Computed values

| crystal | symmetry | method | remark | result |
|---|---|---|---|---|
| hexagonal MgTe (11-20) on top of rhombohedral Sr3P2O8 (01-12) | - | r2SCAN+rVV10 | - | work of separation 0.616 J m⁻²; shortest interatomic distance across the interface 1.94 Å; interfacial dipole shift 1.55 eV |
| GdKTe6Th | Amm2 | r2SCAN | - | minimal coincident interface area (MCIA) with Ge(001) at 2% tolerance 241 Å²; strain ε at the optimal simple lattice match with Ge(001) 9.3 % |
| P63/mmc Mg(0001) on P4/mmm FeNi(101) | - | r2SCAN+rVV10 | - | work of separation 2.68 J m⁻²; shortest interatomic distance across the interface 2.49 Å; contact potential difference Φ(Mg) − Φ(FeNi) -1.12 eV |
| I4/mmm Pt2Si(112) on P63/mmc WS2(0001) | - | r2SCAN+rVV10 | this method failed a lab check: work of separation | work of separation 0.562 J m⁻² |
| trigonal TiTe2 (0001) on top of rhombohedral ZnPdF6 (0001) | - | r2SCAN+rVV10 | this method failed a lab check: work of separation | work of separation 0.594 J m⁻² |
| orthorhombic GeAsSe (001) on top of α-CdP2 (010) | - | r2SCAN+rVV10 | - | work of separation 0.336 J m⁻²; shortest interatomic distance across the interface 2.90 Å; interfacial dipole shift -0.281 eV |
| cubic SrPd2 (111) on top of cubic Rb2Se (111) | - | r2SCAN+rVV10 | this method failed a lab check: work of separation | work of separation 0.982 J m⁻² |
| amorphous SiO2/HfO2 with a dipole layer of Ac oxide | - | r2SCAN | a learned potential made the glass | thickness added by the inserted layer 3.35 Å; E_form per cation w.r.t. crystalline oxide -0.646 eV |